First-principles data

Compound, System, Functional, Remark, Areal density of N(film)–Ir(electrode) contacts [per nm²], Length of the shortest contact between nitrogen in the film and iridium in the electrode [Å], Interatomic distance averaged over N(film)···Ir(electrode) contacts [Å], Areal density of Al(film)–Ir(electrode) contacts [per nm²], Length of the shortest contact between aluminum in the film and iridium in the electrode [Å], Interatomic distance averaged over Al(film)···Ir(electrode) contacts [Å]
short-circuited Ir(111)/wurtzite Al0.86B0.14N(0001)/Ir(111) capacitor, "8 cation monolayers, minority cation in zigzag chains, fcc Ir lattice-matched to the film, abrupt monodomain model, interface on the head side of the polarization", r2SCAN+rVV10, not checked against measurements, 1.8, 2.28, 2.28, 25.1, 2.49, 2.77